DFT results

| formula | symmetry | case | theory | remark | result |
|---|---|---|---|---|---|
| MoW2 | - | (101)-cut slab, thickness ≈ 12 Å, indexed as {310} in the underlying cubic cell, V substituted for the outermost W | DFT-HSE06 | - | calculated band gap 0.00 eV |
| tetragonal SnPd9Hf2 | P4/mmm | Ag_Pd (site 1 of 4), on 1 of 18 sublattice sites | HISS | - | density of states within about 0.4 eV of the Fermi level 0.213 states/eV per atom |
| orthorhombic Si2CN4 | Aea2 | Rh_Si, 12.5% Rh doping | DFT-HSE06 | doubtful: the cells may differ in a second way, such as a distortion that only some of them made, so their differences needn't come from the stated change | lattice constant a 5.521 Å; lattice constant b 13.69 Å; lattice constant c 4.882 Å; mean distance from the doped site to its 4 nearest neighbours 1.958 Å; change in volume per atom -1.317 % |
| MoVS3Se | P1 | Nb substituting for Mo (next to 4 S and 2 Se), 1 in 4 | r2SCAN+D3(BJ) | - | lattice constant a 3.224 Å; lattice constant b 5.604 Å; lattice constant c 12.67 Å; mean distance from the doped site to its 6 nearest neighbours 2.474 Å; change in volume per atom 1.937 % |
| tetragonal NbTiPb2O6 | P4/mmm | - | MACE-MPA-0 (machine-learned potential) | - | volume 13.3 Å³ per atom |
| Fe2CoPt3 | P2/m | (001) surface, 13.0 Å film | r2SCAN+rVV10 | - | net magnetic moment 1.64 μB per atom |
| orthorhombic Zn7AlSc2Ca2 | Cmm2 | near configuration | MS-PBEl | doubtful: the average over energy may be far from the value at the Fermi level itself, and can even change the other way | density of states within about 0.4 eV of the Fermi level 0.509 states/eV per atom |
| hexagonal BaSi4O9 | P-6c2 | Ni_Si (6-fold site), on 1 of 8 sublattice sites | DFT-r2SCAN | - | substitution energy 7.04 eV |
| Y3Pt2Si3 | Cmcm | - | DFT-HSE06 | - | density of states within about 0.4 eV of the Fermi level 0.246 states/eV per atom |
| monoclinic ZnHgSSe | Cm | - | DFT-r2SCAN | - | mean electron effective mass 0.07 electron masses |
| tetragonal NiFeZrSi2 | I-4m2 | - | rev-vdW-DF2 | - | density of states within about 0.4 eV of the Fermi level 0.618 states/eV per atom |
| tetragonal Cu2Zr3Y | P4mm | - | DFT-PBEsol | - | elastic constant C33 138.3 GPa; elastic constant C44 55.52 GPa; Poisson's ratio (Hill average) 0.311; longitudinal speed of sound in a polycrystal 4.740 km/s; transverse speed of sound in a polycrystal 2.483 km/s; elastic Debye temperature 306.0 K |
| tetragonal Zn2NiSc3 | P4/mmm | (101) face, thickness t = 12.3 Å | DFT-PBEsol | - | work function 3.27 eV |
| monoclinic Al7P5As2 | Cm | Cd_Al (site 6 of 7), on 1 of 21 sublattice sites | DFT-PBEsol | - | substitution energy 1.85 eV |
| hexagonal CuBaAs | P63/mmc | neutral As_Cu, 24-atom cell, chemical potentials of the pure elements | DFT-PBEsol | - | formation energy -0.07 eV |
| monoclinic Nb6CP2 | C2/m | (110) face, thickness t = 6.3 Å | DFT-HSE06 | - | density of states within about 0.2 eV of the Fermi level 0.443 states/eV per atom |
| CrSCl | P3m1 | sheet, 1 layer | HLE17 | - | electron affinity 6.66 eV |
| triclinic MoTaZr2C4 | P1 | Ti_Ta, on 1 of 4 sublattice sites | HSE03+SOC | doubtful: the cells may differ in a second way, such as a distortion that only some of them made, so their differences needn't come from the stated change | density of states within about 0.4 eV of the Fermi level 0.275 states/eV per atom |
| tetragonal Cu3YSr2O6 | P4/mmm | (101) face, thickness t = 7.1 Å | DFT-HSE06 | - | calculated band gap 0.00 eV |
| tetragonal CuYSb2 | P4/nmm | - | DFT-HSE06 | - | density of states within about 0.2 eV of the Fermi level 0.241 states/eV per atom |
| tetragonal Zn9AgIr2 | P4/mmm | Al_Zn (site 1 of 4), on 1 of 36 sublattice sites | r2SCAN+rVV10 | - | density of states within about 0.4 eV of the Fermi level 0.275 states/eV per atom |
| monoclinic ReSrO3 | C2/m | (110) face, thickness t = 15.6 Å | DFT-HSE06 | doubtful: it includes the strain energy of another functional's geometry | surface energy 0.79 J/m² |
| Zr6FeSi2 | P31m | neutral Fe-on-Si antisite, 27-atom cell | DFT-PBEsol | - | density of states within about 0.4 eV of the Fermi level 1.048 states/eV per atom |
| trigonal Al2AgAu2Mg | P-3m1 | - | N12 | - | calculated band gap 0.00 eV |
| tetragonal Co4NbTi5 | P4/mmm | (110) face, thickness t = 4.2 Å | PET-OMat-S (machine-learned potential) | - | surface energy 1.67 J/m² |
| RhPtSi | F-43m | Ir substituting for Pt, 1 in 8 | DFT (LDA) | - | substitution energy 0.61 eV |
| monoclinic BeCsBr3 | C2/m | Se_Br (5-fold site), on 1 of 24 sublattice sites | WC | - | calculated widest gap near the Fermi level 3.314 eV; calculated gap between filled and empty levels 0.352 eV |
| tetragonal GaZnTiZr | I-4m2 | (100) face, thickness t = 6.2 Å | vdW-DF2 | doubtful: it includes the strain energy of another functional's geometry | surface energy 1.19 J/m² |
| hexagonal Ni6ZrSi4 | P-6m2 | Ga_Si (6-fold site), on 1 of 12 sublattice sites | PET-MAD-S 1.6 (machine-learned potential) | - | substitution energy 0.58 eV |
| Mg5Rh4Pt | P4/mmm | - | DFT-PBEsol | - | bulk modulus 129 GPa |
| hexagonal CmCl3 | P63/m | (10-10) face, thickness t = 12.7 Å | DFT-r2SCAN | - | net magnetic moment 1.75 μB per atom |
| tetragonal CuHf4P | P4/mcc | Ni_Cu, on 1 of 4 sublattice sites | DFT-PBEsol | - | density of states within about 0.4 eV of the Fermi level 0.821 states/eV per atom |